DFT results

When the band of the Si-H stretch of SiH bonded to three Si (the lower in wavenumber of 2 such; one mode per cell) at the reacting site after the step Si-H* + SiMe3(NMe2) → Si-SiMe3* + HNMe2 on Si(111), with one H on each top Si atom (1.2 nm² cell) is calculated with GGA-PBEsol (remark: not checked against measurements; the product may have lower forms; rough, from few k-points), the per-cell infrared absorption intensity summed over x and y in the surface plane is 1.1 km/mol.

When the band of the bend of OH bonded to two Al (the 4th highest in wavenumber of 6 such; one mode per cell) on amorphous Al2O3 slab bearing 7.2 OH per square nanometer of surface (1.1 nm² per periodic cell) is calculated with GGA-PBEsol (remark: not checked against measurements; one small patch, and a learned potential made the glass), the per-cell infrared absorption intensity for light polarized normal to the surface is 37 km/mol.